Formula & Space group & Theory & Bulk modulus [GPa] \\
\hline
ordered GaAs$_{0.875}$P$_{0.125}$ & F$\bar{4}$3m & r²SCAN & 74 \\